Simulation summary

Task: estimate the r2SCAN on HSE06 geometries result for S on O's site in bixbyite In2O3 (Ia-3) (charge +3, spin 1/2, about C1 symmetry, nucleus: In with 6 O at 2.11 to 2.22 Å, 4.84 Å from the atom with the most spin) (remark: this charge is never the stable one; the isotropic part lacks core polarization).
Answer: isotropic ¹¹⁵In hyperfine coupling a -84.8 MHz and axial ¹¹⁵In hyperfine coupling b (A∥ = a + 2b) 2.91 MHz